Task: estimate the r2SCAN result for Ag impurity at the hcp Ru (20-21)[1-210] symmetric tilt GB (Ru-site substitution, solute areal density 1.39 nm⁻²).
Answer: min. Ag-Ru interatomic distance, d_min 2.72 Å, q_Bader(Ag solute) -0.09 e and Δδn (normal expansion, relative to clean GB) 0.03 Å